Computed values

compound	space group	system	method	result
PdIn	C2/m	Hg substituting for In (next to 5 In and 6 Pd), 1 in 15	r²SCAN	density of states within about 0.4 eV of the Fermi level 0.357 states/eV per atom
AuCuZn2	Pmmn	(100) surface, 4.4 Å film	r²SCAN	surface energy 0.95 J/m2
ZnCo5Al3Si6	P31m	far pair	r²SCAN	density of states within about 0.4 eV of the Fermi level 0.201 states/eV per atom
InPS$_2$Se$_2$	C2, No. 5	(100) surface plane, 8.8 Å film	HSE06	computed band gap 2.51 eV